Calculated properties

Crystal, Space group, System, Functional, Remark, Result, expt.
hexagonal C6 Ca3 Ga4, P6/mmm, -, r²SCAN, -, shear elastic modulus 69 GPa; tensile modulus 166 GPa, -
cubic As4 S6, Fd3̄m, -, r²SCAN, -, optical dielectric constant calculated with r2SCAN 3.78, As4 S6 (P21/c): electronic permittivity 7.5
Mn10FeGe9N20, I-4, -, r²SCAN, -, mean atomic volume 11.7 Å³/atom, -
tetragonal Cu1 F1 Na1 Se1, P4/nmm, -, r²SCAN+rVV10, -, polarization contrast in reflectance at 1064 nm 62 points, -
rhombohedral O1 Ti3(101̄0) surface, R3̄c, -, r²SCAN, -, surface energy σ 2.23 J/m², -
trigonal Ba5 O15 Ta4, P3̄m1, -, "Meep, on r²SCAN with the gap of HSE06", -, ER of the wire-grid polarizer (WGP) at 193 nm 22.3 dB; WGP transmittance at 193 nm 25 %, -
hexagonal Ir1 Mg2 Sn1, P6₃/mmc, -, r²SCAN, -, mean atomic volume 19.2 Å³/atom, -
K2Na2Ta3WO12, R3m, -, r²SCAN, -, calculated density 7.02 g cm⁻³; E_hull (compound itself excluded from the hull) 25 meV atom⁻¹; cohesive energy per atom 6.23 eV/atom; density of states at the Fermi level 0.18 per eV per atom, -
Cs2TlCuVTe4, Pna21, -, HSE06, -, calculated electronic band gap 1.27 eV, -
rhombohedral Cd2 O5 Sr3, R3̄m, -, HSE06, -, calculated electronic band gap 3.39 eV, -
triclinic Y₂Be₂(BO₃)₃(OH)·H₂O, P1, -, r²SCAN+rVV10, -, total magnetic moment per atom 0.00 μ_B/atom, -
ZnBe3Te4, I212121, (110) surface, r²SCAN, -, surface energy σ 0.40 J/m², -
orthorhombic Al1 Na1 O16 Ti7, Pmm2, -, B3LYP, without LO-TO splitting, highest optical phonon frequency at Γ 829 cm⁻¹, -
monoclinic Sb2 Te3, C2/m, "temperature: 600, carriers: electrons, doping: 19", "AMSET, without screening, in r²SCAN with spin-orbit coupling", -, AMSET-predicted Seebeck coefficient α at 600 K for 10¹⁹ cm⁻³ electron doping -277 μV/K, -
MgNbB4, Pmma, -, linear response in r²SCAN, -, electron-phonon coupling strength 0.27, -
orthorhombic Ba1 S7 Tl4, Pmn2₁, -, r²SCAN, -, total magnetic moment per atom 0.00 μ_B/atom, -